formula, symmetry, functional, density of states within about 0.2 eV of the Fermi energy [states/eV per atom]
Ga2 In1 P2 Sb1, P3m1, revPBE, 0.141